Simulation summary

HSE predicts that Rh-site Pd in ScRh<sub>2</sub>CoC (P4/mmm) (1 out of 12) has a density of electronic states g(E) within roughly 0.4 eV on either side of the Fermi level of 0.232 states/eV per atom.
GGA-PBEsol gives Zn-site vanadium in sphalerite ZnTe (dopant: V, 6.25%) a total spin magnetic moment of the cell of 3 μB and a largest atomic spin magnetic moment of 2.494 μB.
HISS gives the (0001) face of WCuAl (P3<sub>1</sub>12) (10.6-Å-thick slab) a vacuum work function of 4.53 eV.
r2SCAN+SOC predicts that neutral In on the Au site (site 1 of 5) in Au<sub>12</sub>CuIn<sub>3</sub> (P4/mmm) (32-atom supercell, elemental reference states) (remark: doubtful: it includes the strain energy of another functional's geometry) has a formation energy E<sub>f</sub> of -0.32 eV.
MS0 predicts that the (001) surface of Pb2SO4F2 (C2/c) (16.4 Å film) (remark: doubtful: it includes the strain energy of another functional's geometry) has a surface energy γ of 0.29 J/m^2.
r2SCAN+SOC gives the (11-20) surface of Zr2AlC (R-3m) (4.9 Å film) a density of electronic states g(E) within roughly 0.2 eV on either side of the Fermi level of 0.719 states/eV per atom.
r²SCAN gives the (11-20) face of Al<sub>2</sub>B<sub>2</sub>P<sub>3</sub>Sb (R3m) (3.7-Å-thick slab) an electron affinity (EA) of 4.23 eV.
PET-OMat-S (machine-learned potential) predicts that the (110) face of WCo<sub>5</sub>Al<sub>4</sub> (P4/mmm) (3.9-Å-thick slab) has a surface energy γ of 2.27 J/m^2.
LDA predicts that the (110) surface of BaSrPdAg (F-43m) (13.5 Å film) has a vacuum work function of 2.48 eV.
PET-MAD-S 1.6 (machine-learned potential) gives Mg<sub>2</sub>Rh<sub>3</sub>Ge<sub>2</sub> (R-3m) a mean atomic volume of 15.6 Å³/atom.
r2SCAN+D3(BJ) predicts that Y<sub>2</sub>I<sub>3</sub> (C2/m) has a cell parameter a of 18.74 Å, a cell parameter along the b axis of 4.069 Å and a cell parameter along the c axis of 10.92 Å.
HSE gives the (100) face of V<sub>5</sub>W<sub>2</sub>Cr (I4/mmm) (6.3-Å-thick slab) a density of electronic states g(E) within roughly 0.2 eV on either side of the Fermi level of 0.909 states/eV per atom.